Calculated properties

PBEsol run on Sc3AuGa2 [No. 123] finished: lowest q = 0 optical phonon frequency ν_opt (minus sign if imaginary) = 72.56 1/cm
r2SCAN run on Y3Pd2Sn3 [P31m], Co substituting for Pd, 1 in 6 finished: substitutional energy = 1.80 eV